First-principles data

Calculations on lanthanum gadolinium oxide (La₅Gd₃O₁₂) in P1 with DFT (r2SCAN) yield an electron effective mass along an axis tilted 18 degrees from [111] of 0.73 m₀, an electron effective mass along an axis tilted 16 degrees from [01−1] of 0.74 m₀ and an electron effective mass along an axis tilted 3 degrees from [1−1−1] of 0.75 m₀.
With r²SCAN+rVV10, we obtain for calcium tin iodide (CaSnI) in R-3m a m_n* parallel to the (001) plane of 0.22 m₀ and an electron effective mass along c of 50 m₀.
With r²SCAN+rVV10, we obtain for rubidium bismuth scandium sulfide (Rb₃Bi₂ScS₆) in C2/m an electron mass parallel to the a-axis of 0.40 m₀, an electron effective mass along [010] of 0.43 m₀ and a m_e* (⊥ ab) of 8.1 m₀.
Calculations on NbS₂F₂ in P-1 with r²SCAN+rVV10 yield an effective mass of electrons at an angle of 19° to the crystallographic a axis of 1.2 m₀, an electron effective mass along an axis tilted 11 degrees from [11−1] of 6.4 m₀ and an electron effective mass along an axis tilted 17 degrees from [111] of 12 m₀.
Calculations on barium calcium bismuth bromide (BaCaBiBr) in R-3m with r²SCAN+rVV10 yield a m_n* parallel to the (001) plane of 0.67 m₀ and an electron effective mass along c of 0.97 m₀.
Calculations on In(SO4)(OH) in C2/c with DFT (r2SCAN) yield an electron effective mass m_e* at 19° from c of 0.41 m₀, an effective electron mass at 19° to the a* axis of 0.44 m₀ and an electron effective mass along [010] of 0.57 m₀.
With r²SCAN+rVV10, we obtain for AlGeI in Cmcm an electron mass parallel to the a-axis of 0.12 m₀, an electron effective mass along c of 1.1 m₀ and an electron effective mass along [010] of 4.7 m₀.
With r²SCAN+U, we obtain for thallium molybdenum fluoride (TlMoF₄) in C2/c an effective electron mass at 5° to the a* axis of 0.52 m₀, an electron effective mass along [010] of 0.63 m₀ and an electron effective mass m_e* at 5° from c of 0.65 m₀.
With r²SCAN+rVV10, we obtain for TmInSnBr6 in P312 a m_n* parallel to the (001) plane of 1.4 m₀ and an electron effective mass along c of 0.98 m₀.
Calculations on potassium uranium molybdenum oxide (K₂UMoO₆) in I4/mmm with r²SCAN+U yield a m_n* parallel to the (001) plane of 1.3 m₀ and an electron effective mass along c of 48 m₀.
Calculations on Fr2Rb5O2Br3 in I4/mmm with r²SCAN+rVV10 yield a m_n* parallel to the (001) plane of 0.35 m₀ and an electron effective mass along c of 0.38 m₀.
With DFT (r2SCAN), we obtain for bismuth manganese protactinium oxide (BiMnPa₂O₈) in I-4 a m_n* parallel to the (001) plane of 6.5 m₀ and an electron effective mass along c of 24 m₀.
Calculations on Tl₂PdBr₂Cl₂ in Cmmm with r²SCAN+rVV10 yield an electron mass parallel to the a-axis of 0.47 m₀, an electron effective mass along [010] of 0.63 m₀ and an electron effective mass along c of 3.4 m₀.
Calculations on CsIn3 in I-4m2 with DFT (r2SCAN) yield a m_n* parallel to the (001) plane of 0.11 m₀ and an electron effective mass along c of 0.37 m₀.
With DFT (r2SCAN), we obtain for orthorhombic SmF₃ an electron effective mass along c of 1.4 m₀, an electron effective mass along [010] of 2.0 m₀ and an electron mass parallel to the a-axis of 15 m₀.
Calculations on T′-phase Nd₂CuO₄ with DFT (r2SCAN) yield a m_n* parallel to the (001) plane of 0.54 m₀.
With DFT (r2SCAN), we obtain for Mg₂(PO₄)Cl in Pna2₁ an electron effective mass along [010] of 0.43 m₀, an electron effective mass along c of 0.43 m₀ and an electron mass parallel to the a-axis of 0.45 m₀.
With DFT (r2SCAN), we obtain for copper zinc fluoride (CuZnF₅) in P2₁/c an electron effective mass m_e* at 5° from c of 2.2 m₀, an electron effective mass along [010] of 14 m₀ and an effective electron mass at 5° to the a* axis of 28 m₀.
With DFT (r2SCAN), we obtain for calcium scandium sulfide (CaSc₂S₄) in Pnma an electron effective mass along [010] of 0.36 m₀, an electron effective mass along c of 1.1 m₀ and an electron mass parallel to the a-axis of 1.6 m₀.
With r²SCAN+U, we obtain for AlVSbO₆ in P4₂nm a m_n* parallel to the (001) plane of 3.6 m₀ and an electron effective mass along c of 19 m₀.
Calculations on tin hydride (SnH₄) in C2/c with r²SCAN+rVV10 yield an effective mass of electrons at an angle of 2° to the crystallographic a axis of 0.43 m₀, an electron effective mass along [010] of 0.54 m₀ and an electron mass 2° off the ab-plane normal of 0.75 m₀.
With DFT (r2SCAN), we obtain for rubidium potassium technetium oxide (Rb₂KTcO₄) in I-4 a m_n* parallel to the (001) plane of 1.8 m₀ and an electron effective mass along c of 3.0 m₀.
Calculations on Li₄MnGeO₆ in C2 with r²SCAN+U yield an electron effective mass along [010] of 4.8 m₀, an electron mass 9° off the ab-plane normal of 5.6 m₀ and an effective mass of electrons at an angle of 9° to the crystallographic a axis of 19 m₀.
Calculations on Na₃Zn₂SbO₆ in C2/m with DFT (r2SCAN) yield an electron mass parallel to the a-axis of 0.33 m₀, an electron effective mass along [010] of 0.33 m₀ and a m_e* (⊥ ab) of 0.40 m₀.
With r²SCAN+rVV10, we obtain for Sr3GaSb3 in Cmce an electron effective mass along c of 0.37 m₀, an electron effective mass along [010] of 0.40 m₀ and an electron mass parallel to the a-axis of 0.56 m₀.
Calculations on Rb₂MnBr₂Cl₂ in Immm with r²SCAN+U+rVV10 yield an electron mass parallel to the a-axis of 0.45 m₀, an electron effective mass along [010] of 1.3 m₀ and an electron effective mass along c of 1.5 m₀.
Calculations on Ag(O₂)F in Cmcm with r²SCAN+rVV10 yield an electron mass parallel to the a-axis of 3.9 m₀, an electron effective mass along c of 5.0 m₀ and an electron effective mass along [010] of 24 m₀.
With r²SCAN+U, we obtain for aluminum titanium vanadium oxide (AlTiV₂O₆) in R3 a m_n* parallel to the (001) plane of 9.8 m₀ and an electron effective mass along c of 25 m₀.
With DFT (r2SCAN), we obtain for RbGeF₅ in P4/mmm a m_n* parallel to the (001) plane of 0.75 m₀ and an electron effective mass along c of 0.56 m₀.
Calculations on BaSi2-type SrGe₂ with DFT (r2SCAN) yield an electron effective mass along c of 0.22 m₀, an electron effective mass along [010] of 0.57 m₀ and an electron mass parallel to the a-axis of 1.7 m₀.
Calculations on mercury zinc bromide (HgZnBr₄) in I4₁/a with r²SCAN+rVV10 yield a m_n* parallel to the (001) plane of 0.29 m₀ and an electron effective mass along c of 0.37 m₀.
With r²SCAN+rVV10, we obtain for BiIn2Se4 in I4/m a m_n* parallel to the (001) plane of 2.7 m₀ and an electron effective mass along c of 3.1 m₀.